Q: What does ωB97M-V/SMD//B3LYP-D4 give for the aqueous reaction CH3C(O)OOH + GeHF(GeH3)2 → CH3COOH + GeHF(GeH3)(OGeH3) (undissociated molecules at 1 mol/L in pure water, no explicit solvent) (remark: checked against only a few measurements)?
A: The change in Gibbs energy on reaction at 25 °C is -370.9 kJ mol⁻¹ and the ΔE_elec of reaction is -377.6 kJ mol⁻¹.

Task: estimate the r²SCAN+rVV10 result for initially clean a-InGaZnO4 after O → 2 Cl exchange at 3.4 O sites per nm² (1.16 nm² cell) (remark: a rebuilt layer, which a real surface needn't reach; one patch of a glass that a learned potential made).
Answer: energy of the highest occupied electronic state in the slab's upper half, with the vacuum level at zero -7.68 eV and E_CBM − E_vac for the slab's top half -5.74 eV

Task: estimate the r²SCAN+rVV10 result for a surface O atom (bonded to 2 Mo, and to Si of the adsorbate; 0.5 Å above the adsorbate-free surface's top heavy atom) beside reacted Si(OEt)4 (split into C6H15O3Si (on Mo and O) and C2H5O (on Mo)) on p(2×1)-O/Mo(110) (0.5 ML, threefold hollow) (coverage 0.89 per nm²) (remark: other products may be lower).
Answer: length of the shortest oxygen–molybdenum bond 2.12 Å, longest O–Mo bond length 2.13 Å and substrate–adsorbate bond distance d(O–Si) 1.62 Å

Task: estimate the r²SCAN+rVV10 result for one Sb atom on free-standing monolayer 1T-HfS2 with one S vacancy in the upper face (remark: not checked against measurements; may not be converged).
Answer: permeation barrier through the sheet from the upper side, relative to the adsorption site where the atom lands 4.75 eV and Ea for penetration of the sheet from below, from the landing site 1.94 eV

Q: What does optB86b-vdW give for a 7-layer stack of WS2 in AbA BcB CaC AbA BcB CaC AbA stacking (sites lettered from the bottom, anions in capitals) (remark: not checked against measurements)?
A: The valence band edge referenced to the upper vacuum level is -5.418 eV and the conduction band edge Ec relative to the vacuum level on the upper side is -4.465 eV.

Q: What does RPBE//rev-vdW-DF2 give for CCHCHCHCC* → CHCHCHC* + C2* on Al-terminated Al3Ti(110) (remark: not checked against measurements)?
A: The energy change of the surface reaction, each species adsorbed on its own is -0.18 eV.

Task: estimate the DFT (PBEsol) result for the Ruddlesden–Popper (RP) compound Sr3Hf2O7 (stress-free, space group Cmc21, the ideal Ruddlesden-Popper cell's axes a ≤ b) (remark: the same calculation in r2SCAN+rVV10 missed its lab check).
Answer: wavenumber of the soft transverse optical phonon polarised along a 123 cm-1, soft-mode frequency along the b axis 123 cm-1, soft-mode wavenumber along c 147 cm-1, relative weight of the soft mode in the phonon part of the permittivity (E ∥ a) 0.16, proportion of the ionic dielectric response along b arising from the soft phonon 0.16 and Δε_soft/ε_ion along c 0.17

Task: estimate the RPBE//rev-vdW-DF2 result for MoCl/Mo5Si3(110) (Si-terminated) (remark: the same calculation in rev-vdW-DF2 missed its lab check).
Answer: formation energy relative to Mo(s), HCl(g) and H2(g) -0.54 eV

Q: What does ωB97X-D3(BJ) give for the product complex of the gas-phase ligand exchange MoCp2Cl2 + AlH3 → MoHCp2Cl + AlH2Cl (singlet)?
A: The Mo–Cl separation for the bond that undergoes scission in the reaction is 4.21 Å, the Mayer bond order of the Mo–Cl bond broken in the reaction is 0.00, the Al–H separation for the bond that undergoes scission in the reaction is 2.90 Å, the Mayer bond order of the Al–H bond broken in the reaction is 0.00, the separation of the molybdenum and hydrogen atoms between which the reaction forms a bond is 1.65 Å and the Mayer bond order of the Mo–H bond formed in the reaction is 0.82.

Task: estimate the HSE06-D3(BJ)//r²SCAN+rVV10 with a ωB97M-V cluster correction result for the etch step (*O)3SiF + HF(g) + HF(g) → (*O)2SiF2 + *OH + HF(g) (HF breaking the Si-O back bond, with a second HF as the proton's relay) on (101) face of low cristobalite (SiO2) bearing 4.9 F atoms per nm² (1.63 nm² cell) (remark: not checked against measurements; a better way to the gas may need less).
Answer: desorption energy E_des of the volatile product 0.31 eV

Task: estimate the DFT (PBEsol) result for Y–Sc co-doped polar o-phase Hf0.5Zr0.5O2 (Pca2_1) with Y on 6.25% and Sc on 6.25% of cation sites, compensated by vacancies on 3.12% of O sites (stress-free, one quasi-random Hf14Zr14Y2Sc2O62 cell) (remark: the polar phase is strongly distorted).
Answer: direction-averaged clamped-strain static permittivity 39.4, εa at fixed strain (static, long axis) 22.6, low-frequency dielectric constant along [010], clamped cell 34.6 and static k value along the polar c axis at fixed strain 61.1

Q: What does HSE06 (relaxed in HSE06) give for H interstitial in amorphous Ga-Zn-O (Ga:Zn = 2:1) (168-atom sample no. 8, Fermi level at the conduction band minimum, against ½H2) (remark: a learned potential made the glass; not checked against measurements)?
A: The formation energy E^f[X^q] of the lowest-energy site, q = +1 is -0.19 eV and the E_form at the most stable site (q = -1, hydride only for q = -1) is -0.05 eV.

Q: What does r²SCAN+rVV10 give for the reaction [C5H6O2]H* + Ru(EtCp)2 → [C5H6O2]Ru(EtCp)* + EtCpH (Ru(EtCp)2 = bis(ethylcyclopentadienyl)ruthenium) at a full inhibitor layer of acetylacetone (enol) (bound by Hacac → C5H7O2* + ½ H2; 2.5 per nm²) on bare Ru(0001) slab (1.57 nm² cell)?
A: The reacting H-C distance at the transition state is 1.40 Å, the reacting Ru-O distance at the transition state is 2.30 Å, the reacting O-H distance at the transition state is 1.20 Å, the reacting Ru-C distance at the transition state, shortest of 5 is 2.16 Å and the longest reacting Ru–C bond distance in the transition-state structure, of 5 is 2.92 Å.

Q: What does r²SCAN+rVV10 give for an unsupported 8-cation-layer (111) slab cleaved from ferroelectric o-HfO2 (Pca21) (polar axis c, with 1 × (F⁻ added on the positive face and O replaced by F on the negative face) per 45 Å² cell) (remark: not checked against measurements; the k-mesh can miss a band edge)?
A: The χ (bulk CBM, P⁺ surface) is 3.06 eV and the bulk-referenced electron affinity (negative polarization face) is 2.21 eV.

Task: estimate the r²SCAN ΔSCF on r²SCAN+rVV10 geometries result for a surface Ir atom (bonded to 9 Ir, and to Cl of the adsorbate; 1.2 Å below the adsorbate-free surface's top heavy atom; one of 2 alike) beside reacted SiH2Cl2 (split into ClHSi (on Ir and O), OH (with O from the slab, with no bond to the surface) and Cl (on Ir)) on Ir(111), with a quarter layer of O in fcc hollows (2×2) (coverage 0.98 per nm²) (remark: its lab check passed, but had no case like this; other products may be lower).
Answer: EB(Ir 4f7/2) (EF = 0, calibrated to one experimental line) 60.48 eV, Ir 4f7/2 binding energy shift relative to the substrate peak -0.33 eV, ΔBE_initial(Ir 4f7/2) vs. substrate peak -0.37 eV and final-state relaxation term in BE(Ir 4f7/2) − BE(substrate Ir 4f7/2) 0.04 eV

Q: What does PBEsol ΔSCF on r²SCAN geometries give for N on O's site next to Si on Zr's site in monoclinic ZrO2 in P21/c (charge -1, on the O site with 4 Zr at 2.15 to 2.27 Å, atom: Si with 3 O at 1.66 to 1.69 Å and 1 N at 1.75 Å, part of the defect) (remark: such values missed their lab check; the frozen core may make Si's shifts 10 to 20% too large)?
A: The Si 2p XPS chemical shift vs. Si on the Zr site (q = 0) is -0.82 eV.

Q: What does r²SCAN-D4//ωB97X-D3(BJ) give for the gas-phase dissociative electron attachment e⁻ + Ir(allyl)(CO)3 → Ir(CO)3⁻ + allyl (remark: not checked against measurements)?
A: The thermochemical threshold Eth(0 K) is -0.09 eV.

Q: What does PBEsol on r²SCAN+rVV10 geometries give for an unsupported 6-cation-layer (100) slab cleaved from ferroelectric o-Hf0.5Zr0.5O2 (Pca21) (polar axis c, Hf and Zr in alternate planes, 1×2 cell, bare, doped with 1 Ti for Hf per 51 Å² cell, dopants in the middle layers) (remark: not checked against measurements; the doped film is only metastable; its sign can depend on which middle layer the dopants took)?
A: The ΔE_vac(doped) − ΔE_vac(undoped), both taken as the originally higher-E_vac face minus the originally lower one is -0.01 eV.

Task: estimate the ωB97M-V/SMD//B3LYP-D4 result for aqueous-phase OH⁻ attack cleaving the B–O linkage of a BF2-OSi(OH)3 cluster representing borosilicate glass (3 further explicit waters, etchant at 1 mol/L, associative path) (remark: this method missed its lab check; rough, as its top isn't a saddle).
Answer: free energy of activation ΔG_act (25 °C, max. rise from reactants or any prior minimum) 95.6 kJ mol⁻¹ and log10 of the pseudo-first-order Eyring rate constant per bond in s⁻¹ at 25 °C and 1 mol/L etchant -3.9

Task: estimate the RPBE//PBE0-D3(BJ) result for the gas-phase reaction Co(iPr-dad)2 → Co(iPr-dad) + iPr-dad (iPr-dad: 1,4-diisopropyl-1,4-diazabutadiene) (remark: not checked against measurements; a ground state's spin is unsure).
Answer: ΔrH(298 K) 211.1 kJ mol⁻¹

Task: estimate the rev-vdW-DF2 result for Mo(CO)6 surface species on an MoSi2(112) slab (tetragonal, Si-terminated) (remark: some starts fell apart, so it may be short-lived).
Answer: ΔZPE of adsorption 0 eV, net charge of the adsorbed species by Bader analysis -2.13 e, work function change upon adsorption at one adsorbate per 1.65 nm² 0.33 eV and upper end of the adsorbate's harmonic vibrational spectrum 2052 cm-1

Task: estimate the DFT (r2SCAN) result for one N atom replacing one O atom in amorphous Ga-Zn oxide (Ga:Zn atomic ratio 1:5) (charge +1, as N bonded to an O, with O bonded to Zn at 1.96 Å, Zn at 2.02 Å, and N bonded to Ga at 1.89 Å, Ga at 1.90 Å, Zn at 2.20 Å) (remark: a learned potential made the glass; the holes would rather be in the valence band).
Answer: O-N bond length 1.548 Å, maximum harmonic wavenumber ν̃_max of the defect atoms, host held fixed 801 cm-1, Bader charge on that O atom -0.89 e and Bader charge on that N atom -0.97 e

Q: What does PBEsol (partly with r²SCAN force constants) + T-matrix and Boltzmann transport give for O on P's site in zinc-blende AlP in F-43m (charge -1, O relaxed off the site, no free-carrier scattering, 1e20 defects/cm³) (remark: the same calculation in r2SCAN missed its lab check on dopants that give free carriers; the defect's scattering is probably a little low)?
A: The average inverse phonon lifetime due to defects at 1 THz is 0.27 ns⁻¹, the average inverse phonon lifetime due to defects at 1.5 THz is 1.7 ns⁻¹, the average inverse phonon lifetime due to defects at 2 THz is 7.8 ns⁻¹, the average inverse phonon lifetime due to defects at 3 THz is 74 ns⁻¹, the average inverse phonon lifetime due to defects at 4 THz is 100 ns⁻¹ and the average inverse phonon lifetime due to defects at 6 THz is 140 ns⁻¹.

Task: estimate the PBEsol on r²SCAN geometries result for slip on (10-10) with slip vector [0001] in InAs (indium arsenide) in P63mc, no. 186 (between atomic planes 2.49 Å apart) (remark: not checked against measurements; the true top may lie between two points).
Answer: γ_usf with in-plane atomic positions held fixed and relaxation along the plane normal 1070 mJ/m²

Q: What does DD-r²SCAN give for a N interstitial defect (N_i) in 4H-silicon carbide (net spin 1 μB at charge 0 and 0 μB at charge -1, in a metastable form at charge 0) (remark: such values missed their lab check)?
A: The FWHM at 0 K of the luminescence from hole capture by a centre of charge -1 is 0.35 eV.

Task: estimate the scalar-relativistic r²SCAN result for an isolated neutral Sc–Sb atom pair (lowest electronic state found, spin-unrestricted).
Answer: N↑ − N↓ at 1.2 Å separation 2, N↑ − N↓ at 1.3 Å separation 2, N↑ − N↓ at 1.4 Å separation 2, N↑ − N↓ at 1.5 Å separation 2, N↑ − N↓ at 2 Å separation 0.00 and N↑ − N↓ at 2.2 Å separation 0.00

Q: What does a collision-limit estimate on ωB97M-V//PBE0-D3(BJ) give for the gas-phase reaction Co(CO)2(NO)(PH3) → Co(CO)(NO)(PH3) + CO (remark: not checked against measurements; the functionals disagree widely; spin-contaminated)?
A: The upper-bound log10 k(p→∞) at 200 °C, with k in s⁻¹ is 5.5, the upper-bound log10 k(p→∞) at 300 °C, with k in s⁻¹ is 7.8 and the upper-bound log10 k(p→∞) at 400 °C, with k in s⁻¹ is 9.4.

Task: estimate the CCSD(T)//PBE0-D3(BJ) result for the gas-phase reaction YCl2(NH2) → YCl2 + NH2 (remark: not checked against measurements).
Answer: bond dissociation enthalpy at 298 K 422.1 kJ mol⁻¹

Q: What does r²SCAN on HSE06 geometries give for an Al substitutional neighboring an Au substitutional (Al_Si–Au_Si) in diamond cubic silicon (charge +1, spin 1/2, about Cs symmetry, nucleus: Si with 4 Si at 2.35 to 2.36 Å, 3.77 Å from the atom with the most spin) (remark: the isotropic part lacks core polarization)?
A: The ²⁹Si isotropic hf coupling (Axx + Ayy + Azz)/3 is -11.2 MHz and the anisotropic ²⁹Si hyperfine constant b (A∥ = a + 2b) is -3.08 MHz.

Task: estimate the r²SCAN on r²SCAN+rVV10 geometries result for a C atom (in C6H18HfN3; bonded to 2 H, N and C; one of 2 alike) of the adsorbed product of the step N-Hf(NEtMe)3* + NH3 → N-Hf(NH2)(NEtMe)2* + HNEtMe (earlier: Hf(NEtMe)4 binds at N-H and loses NEtMe as HNEtMe) on β-Si3N4(0001) with 6.0 NH2 and 6.0 NH per nm² (coverage 0.67 per nm²) (remark: the product may have lower forms).
Answer: initial-state Bader charge of C (no core hole) 0.39 e, Bader atomic charge q(C) in the core-hole final state, hole charge counted -0.70 e, increase in the adsorbate's Bader electron population with the core hole (an overestimate of the charge transfer) 0.10 and range of initial-state C 1s core-level shifts among like atoms (max − min) 0.20 eV

Q: What does ωB97M-V/SMD//B3LYP-D4 give for the cleavage of the Si–N bond of the silicon nitride cluster model Si(NH2)2(OH)-N(SiH3)2 by HF in aqueous solution (3 further explicit waters, etchant at 1 mol/L, associative path) (remark: this method missed its lab check; the change with temperature is unreliable; probably overstates the barrier, as another protonated group would leave first; another path, with a much lower barrier, may be taken instead; ωB97M-V's Si-N barriers are far below those from measured etch rates)?
A: The free energy of activation ΔG_act (80 °C, max. rise from reactants or any prior minimum) is 75.7 kJ mol⁻¹ and the log10 of the pseudo-first-order Eyring rate constant per bond in s⁻¹ at 80 °C and 1 mol/L etchant is 1.7.

Q: What does ωB97X-D3(BJ) give for gaseous SiMe2(OH)2 (name: dihydroxydimethylsilane)?
A: The distance from the silicon centre to a ligand carbon atom is 1.857 Å, the distance from the silicon centre to a ligand oxygen atom is 1.656 Å, the C-Si-C bond angle is 113 degrees, the minimum bond angle θ(C–Si–O) is 105 degrees, the maximum C–Si–O valence angle is 112 degrees and the O-Si-O bond angle is 111 degrees.